DFT results

SiC (space group Pmma), (100) surface, 4.5 Å film by r2SCAN meta-GGA -> work function Φ 5.08 eV [measured: SiC (phase not stated): work function = 3.5 eV (effective Richardson value, thermionic emission)]
RuGe2, (111) film, about 14 Å thick by DFT (PBEsol) -> work function Φ 4.68 eV
RuCoNiSi₆ (space group Imm2, orthorhombic), (1 0 0) facet, thickness t = 5.7 Å by DFT (PBE) -> work function Φ 4.81 eV
Y2BNBr2, sheet by DFT (PBE) (remark: doubtful) -> work function Φ 4.70 eV
IrNi₂Cu (space group Pmmm, orthorhombic), (1 1 0) facet, thickness t = 4.2 Å by DFT (PBEsol) -> work function Φ 5.25 eV
Ta2Co (space group I4/mcm), (101) surface, 7.7 Å film by DFT (PBE) -> work function Φ 4.28 eV
hR6-CaSi₂, (112̄0) facet, thickness t = 5.8 Å by r2SCAN+rVV10 -> work function Φ 3.74 eV
Cu (space group Fm-3m), (001) surface, 5.3 Å film by DFT (PBE) -> work function Φ 4.65 eV [measured: work function = 4.6 eV (single crystal, (001) face)]
Mn₃Ir, (0001)-oriented film, approx. thickness 8 Å, Mg instead of the outermost Mn by DFT (PBEsol) -> work function Φ 4.23 eV
SiC₂ (space group P3̄m1, trigonal), (112̄0) facet, thickness t = 7.3 Å by DFT (PBEsol) -> work function Φ 4.89 eV
ordered Ta₀.₅Nb₀.₅C (space group R3̄m, rhombohedral), (112̄0) facet, thickness t = 9.5 Å by DFT (PBE) -> work function Φ 3.90 eV
TaW2MoN4 (space group P3m1), (11-20) surface, 4.3 Å film by DFT (PBE) -> work function Φ 4.00 eV
Bi₂Sb₂SeTe₅, neutral vacant Bi site (VBi) in a sheet, periodic cell with 20 atoms by r2SCAN+rVV10 (remark: doubtful) -> work function Φ 5.41 eV
TaNbAsP (space group Imm2), (010) surface, 5.1 Å film by DFT (PBE) -> work function Φ 4.49 eV
NiZnSn2, (10-10) film, about 7 Å thick, with Al for the outermost Sn by DFT (PBEsol) -> work function Φ 4.31 eV
TaNi₃ (space group Pmmn, orthorhombic), (0 0 1) facet, thickness t = 4.5 Å by r2SCAN meta-GGA -> work function Φ 4.43 eV